Calculated properties

When a nanosheet of Bi2 S3 (+2% in-plane biaxial strain) is calculated with GLLB-SC, the orientationally averaged effective hole mass (harmonic average) is 1.217 m_0.
We ran PBEsol+D3(BJ) on Ge1 O6 Si2 (C222, No. 21) (remark: doubtful) and found that its orientationally averaged effective hole mass (harmonic average) is 3.229 m_0.
When Mg2STe (R3m) is calculated with PBE (remark: doubtful), the orientationally averaged effective hole mass (harmonic average) is 0.439 m_0.
We ran PBE on a sheet of AlCl3 (+2% biaxial strain in its plane) and found that its orientationally averaged effective hole mass (harmonic average) is 2.310 m_0, its strain energy is 4.261 meV atom⁻¹ and its avg. in-plane σ2D (tension > 0) is 0.998 N/m.
When TiWO5 (Pm) (+2% biaxial strain in the (001) plane, other dimensions held) is calculated with optB88-vdW, the orientationally averaged effective hole mass (harmonic average) is 1.992 m_0.
When O2 Si1 (Pna2_1, No. 33) (uniaxial strain ε = -3% along [001]) is calculated with PBE (remark: doubtful), the orientationally averaged effective hole mass (harmonic average) is 2.198 m_0.
When Nb2 O5 (P2/m, No. 10) (uniaxial strain ε = -3% along [010]) is calculated with PBEsol, the orientationally averaged effective hole mass (harmonic average) is 1.754 m_0, the strain energy is 13.66 meV atom⁻¹ and the uniaxial normal stress (compression negative) is -8.572 GPa.
When Al2 In1 O6 Sc1 (R3, No. 146) is calculated with PBEsol, the orientationally averaged effective hole mass (harmonic average) is 1.706 m_0.